Simulation summary

compound; space group; case; theory; remark; result
C6H4Se4; No. 14; at the lattice parameters of C6H4S4; HSE06+D3; -; "average distance from each atom to its closest neighbor 1.344 Å; average Se-site bond length (2 nearest neighbors) 1.881 Å"
CaMgMo2N6; P1; -1% biaxial strain in the (010) plane; SCAN; -; calculated E_gap 0.43 eV
ordered In0.25Ga0.75P0.25As0.5Sb0.25; No. 1; -; PET-OMAD-S (machine-learned potential); -; B_0 59 GPa
MnGaNO; No. 29; -; HSE06; not the ground state; "highest spin moment of any atom 4.516 μ_B; median of the energy distribution of optical transitions 8.822 eV"
TiMo5Al2; No. 115; -; EAM (force field); -; lowest zone-center optical phonon frequency (negative if imaginary) 145.4 cm⁻¹
Rh2ZnPtBi8; No. 139; -; HSE06; -; calculated E_gap 0.00 eV
VWAl; No. 156; -; TPSS; -; E_form -0.13 eV/atom
C5H5FBrN; No. 11; -; HSE06+D3; -; cell volume per atom 12.5 A^3/atom
Cd5MgSe4Te2; No. 156; -; SOGGA; -; calculated E_gap 0.15 eV
HfTiVS6; No. 149; -; vdW-DF-C09; -; E_form -1.51 eV/atom
FeCoB2; P1; -; PBEsol; -; E_form -0.44 eV/atom
Fe2PtPd3Rh2; No. 47; -; r2SCAN; -; calculated E_gap 0.00 eV
Ag6GeSO8; I41/amd; +1% biaxial strain in the (001) plane; r2SCAN; -; calculated E_gap 0.00 eV
ordered KTa0.75Nb0.25O3; No. 229; -; MACE-MPA-0 (machine-learned potential); -; cell volume per atom 13.2 A^3/atom
PtCu5Co4; No. 156; -; PBEsol+DMFT; -; "largest persistent d-electron local moment in the paramagnet 1.247 μ_B; largest instantaneous d-shell moment m_inst 1.784 μ_B; quasiparticle mass enhancement factor m*/m_b 2.611"
NbMo2Te6; C2/m; -; SevenNet-l3i5 (machine-learned potential); doubtful: it includes the strain energy of another functional's geometry; E_form -0.29 eV/atom